Computed values

* Mg2RuGa3 (R-3m), -3% (0001) biaxial strain: HSE06 electronic DOS in a window of about ±0.2 eV centered on the Fermi energy 0.256 states/eV per atom, strain energy 18.25 meV per atom, average in-plane stress (σ_xx + σ_yy)/2 (tensile > 0) -6.372 GPa
* Ti2AuH2 (I4/mmm): r2SCAN cell volume per atom 11 Å3/atom